First-principles data

Pca2₁ Hf$_{0.5}$Zr$_{0.5}$O$_2$ with 3.12% Co on cation sites, compensated by vacancies on 1.56% of O sites, 0 GPa, Zr$_{16}$Hf$_{15}$CoO$_{63}$ quasirandom supercell, single configuration by r²SCAN (remark: not checked against measurements) → a-axis length 5.258 angstrom, b-axis lattice parameter 5.049 angstrom, c-axis lattice constant 5.088 angstrom